Computed values

The (11-20) surface plane of CoAg (space group P-6m2) (6.7 Å thin film) was studied in DFT (PBE), where its magnetic moment equals 0.86 μB per atom. Within DFT (PBEsol), the (010) surface plane of NiNbO4 (space group P2/c) (10.9 Å thin film) is found to have a magnetic moment of 0.17 μB per atom. CsCrS2 (space group R-3m) was studied in DFT (r2SCAN), where its magnetic moment equals 0.75 μB per atom. Within revPBE, a film with its surfaces parallel to the (10-10) planes of Ni (~9 Å thick, outermost Ni replaced by Au) is found to have a magnetic moment of 0.47 μB per atom. Within DFT (LDA), Cr3NiSb4 (space group P-3m1) is found to have a magnetic moment of 1.02 μB per atom. The (010) surface plane of TiVO4 (space group Cmmm) (13.0 Å thin film) was studied in RPBE, where its magnetic moment equals 0.17 μB per atom. A sheet of HfVS4 (space group C2/m) (1 layer) was studied in PBE+D3(BJ), where its magnetic moment equals 0.17 μB per atom. Within WC, VNiSi (space group F-43m) is found to have a magnetic moment of 0.32 μB per atom.